crystal, case, theory, remark, result
"N2 adsorbed on Si(111), with one H on each top Si atom", "coverage 0.87 per nm², intact", rev-vdW-DF2//r2SCAN+rVV10, not checked against measurements, adsorbate binding energy Eb (more negative = stronger binding) -0.07 eV
amorphous In-Ga oxide (In:Ga = 1:5), "O atom (bonded to 1 In and 2 Ga; 2.70 Å from the defect) at interstitial H (charge -1; as a hydroxyl; nearest metals Ga at 2.5 Å, In at 2.6 Å, Ga at 2.7 Å, Ga at 3.0 Å and Ga at 3.1 Å)", HSE06 on r2SCAN geometries, "such values missed their lab check; a learned potential made the glass; metals trap two of the electrons, and in HSE06 such forms are almost never as stable as charge +1", C_Q(¹⁷O) 4.83 MHz